First-principles data

| compound | system | functional | remark | E_seg relative to a substitutional site in bulk Cu (negative if bound) [eV] |
|---|---|---|---|---|
| Zn at the Σ13 (510)[001] symmetric tilt grain boundary in fcc Cu | substituting on the most open Cu site, one solute atom per 0.98 nm² | r2SCAN | this method missed its lab check | -0.21 |